V_O near the a-HfO2/1L-WS2 interface, a-HfO2 side, 2.1 Å from interface 1, site with 3 Hf nearest neighbors | HISS (remark: one site in one model; shallow levels aren't counted; a lower structure may be missing) | equilibrium defect charge for any Fermi-level position within the band gap of monolayer WS2 2 e